First-principles data

SG4 gives monoclinic ordered Hg₀.₅Zn₀.₅Se (0 1 0) (Cm) (10.3 Å thin film) an ionization potential (IP) of 5.33 eV.

M06-2X predicts that monoclinic ordered Sn₀.₂₅Ge₀.₇₅S₀.₅Te₀.₅ (Cm) has a theoretical bandgap of 2.07 eV.

DFT (LDA) predicts that hexagonal Sc₅Sn₃ (P6₃/mcm) has a near-Fermi-level density of states (DOS, window half-width ≈ 0.4 eV) of 0.789 states/eV per atom.

r²SCAN+D3(BJ) gives tetragonal Ti₂Si₃C₅ (I4̄m2) a theoretical width of the largest electronic gap close to EF of 0.516 eV and a theoretical occupied-unoccupied gap of 0.516 eV.

DFT (LDA) gives rhombohedral Ag₄Al₃ (R3̄m) a near-Fermi-level density of states (DOS, window half-width ≈ 0.2 eV) of 0.255 states/eV per atom.

DFT (LDA) gives a neutral Se vacancy (site 1 of 3) in trigonal ordered In₀.₅Ga₀.₅Se₀.₅Te₀.₅ (P3m1) (simulation box of 36 atoms) a theoretical width of the largest electronic gap close to EF of 0.284 eV and a theoretical occupied-unoccupied gap of 0.284 eV.

LAK predicts that Si-site Zn in FeSi-type RuSi (P2₁3) (site fraction 1/16) (remark: doubtful: it includes the strain energy of another functional's geometry) has a ΔE_sub of 1.40 eV.

MS1 gives a neutral Sb vacancy in La4SnSbSe2 (P2/m) (32-atom cell, from the pure elements) (remark: doubtful: it includes the strain energy of another functional's geometry) an energy of formation of 3.48 eV.

PET-OMat-S (machine-learned potential) predicts that trigonal HgGeS (112̄0) (P3m1) (7.1 Å thin film) has a surface formation energy of 0.17 J/m^2.

DFT-r2SCAN gives In-site Pb in trigonal La₃RhPt₂In₃ (P31m) (site fraction 1/9) a lattice parameter a of 7.790 Å, a c lattice constant of 4.094 Å, an average distance from the dopant site to its 12 nearest neighbors of 3.255 Å and a ΔV_atom/V_atom of 0.417 %.

HISS predicts that orthorhombic PbHg₄Se₅ (1 0 0) (Imm2) (8.8 Å thin film) (remark: doubtful: it includes the strain energy of another functional's geometry) has a surface formation energy of 0.17 J/m^2.

DFT-PBEsol gives the (100) surface of V5Mo2 (C2/m) (13.4 Å film) a work function Φ of 3.91 eV.

DFT-HSE06 predicts that the (100) surface of RaMnSbF (P4/nmm) (4.5 Å film) (remark: not the ground state; doubtful: it includes the strain energy of another functional's geometry) has a surface formation energy of 0.63 J/m^2.

vdW-DF2 predicts that orthorhombic HfTiZrNi₄Si₄ (Imm2) has a V/N of 14.6 A^3/atom.

GAM gives a neutral P vacancy in cristobalite-type PNO (I2₁2₁2₁) (48 atoms per supercell, pure elements as reference) (remark: doubtful: it includes the strain energy of another functional's geometry) an energy of formation of 8.20 eV.

AM05 gives the (110) surface of VMnFeCo (F-43m) (4.0 Å film) (remark: doubtful) a work function Φ of 4.14 eV.